Simulation summary

4H-silicon carbide, Ti in an interstitial position (Ti(i)), 4H polytype, charge +2, spin 1, about C3v symmetry, nucleus: Ti with 6 C at 2.09 to 2.34 Å and 6 Si at 2.22 to 2.53 Å, part of the defect and with the most spin
functional: r2SCAN on HSE06 geometries
integrated spin magnetization in the atom's Voronoi volume: 1.089 electrons

silicon, Y in an interstitial position (Y(i)), charge +1, spin 1, about C3v symmetry, nucleus: Si with 4 Si at 2.31 to 2.55 Å and 1 Y at 2.57 Å, 2.57 Å from the atom with the most spin, mean of 3 alike
functional: PBEsol on HSE06 geometries
remark: the ground state is unsure
integrated spin magnetization in the atom's Voronoi volume: 0.044 electrons